compound; symmetry; case; theory; calculated band gap [eV]; lab value
SiO2; Imma, no. 74; -0.8% (100) biaxial strain; revPBE+D3(BJ); 5.53; unstrained SiO2 (amorphous, fused silica): band gap = 9.0 eV (298 K)